{"compound": "interstitial O in amorphous InGaZnO4", "system": "at a site where it rests at charge 0 as a peroxide ion, with O bonded to Ga at 1.88 Å, Zn at 1.98 Å, and O bonded to Zn at 2.02 Å, In at 2.45 Å", "method": "DD-PBE0", "remark": "a learned potential made the glass; not checked against measurements, and a related check on crystals missed; a single hole may be bound too weakly; one site in one model; includes a lasting rearrangement of the glass", "effective correlation energy U [eV]": -0.61}
{"compound": "1-methoxy-2-methyl-2-propanol adsorbed on hydroxylated α-Al2O3(0001), with 15.3 bridging OH per nm²", "system": "coverage 0.73 per nm², intact", "method": "RPBE-D3//r²SCAN+rVV10", "remark": "not checked against measurements", "adsorption energy, defined as E(adsorbate/surface) − E(surface) − E(free adsorbate) [eV]": -0.99}